Simulation summary

According to HSE06, C-site Cl complexed with Si-site vanadium in 4H-CSi (4H polytype, charge +1, spin 3/2, on the quasi-cubic site of C and the quasi-cubic site of Si, about Cs symmetry, nucleus: V with 4 C at 1.98 to 2.43 Å and 1 Cl at 2.35 Å, part of the defect and with the most spin) (remark: transition-metal guests' couplings missed their lab check; the orbital term is left out, and may be large) has a ⁵¹V HFC tensor eigenvalue with the smallest absolute value of -13.1 MHz, a principal ⁵¹V hyperfine coupling constant of intermediate magnitude of -97.2 MHz, a ⁵¹V principal hyperfine parameter A_ii of greatest magnitude of -98.0 MHz and a core-polarization contribution to the isotropic ⁵¹V hyperfine coupling constant of -149 MHz. At the HSE06 level, Hf-site vanadium in monoclinic HfO2 in P2_1/c (charge -2, spin 3/2, about C1 symmetry, nucleus: V with 6 O at 2.04 to 2.29 Å, part of the defect and with the most spin) (remark: transition-metal guests' couplings missed their lab check; the orbital term is left out, and may be large) shows a ⁵¹V HFC tensor eigenvalue with the smallest absolute value of -136 MHz, a principal ⁵¹V hyperfine coupling constant of intermediate magnitude of -148 MHz, a ⁵¹V principal hyperfine parameter A_ii of greatest magnitude of -155 MHz and a core-polarization contribution to the isotropic ⁵¹V hyperfine coupling constant of -227 MHz.